compound & space group & case & theory & result \\
\hline
AgZn₂GaS₄ & I4̄2m & - & HSE06 & computed energy band gap 2.74 eV \\
In4AlN2Sb3 & R3m & on the lattice of In4AlN2As3 & r²SCAN & mean NN distance 2.277 Å; Sb-site bond length averaged over the 4 nearest neighbours 2.603 Å \\
SiAsS & P1̄ & - & rVV10 & electron effective mass m* 0.49 m0 \\
Sc₄PSe₃ & Pm3̄m & -1% biaxial strain in the (111) plane & PBEsol & mean atomic volume 19.0 Å³/atom \\